Simulation summary

## LaIrGe2 in Cmcm
r2SCAN results
average imaginary part of the interband relative permittivity (800–2500 nm): 24

## ferrous orthotitanate in #15
HSE06 results
calculated minimum direct energy gap: 1.97 eV
experiment: Fe2TiO4 (Fd-3m): band gap 2.12 eV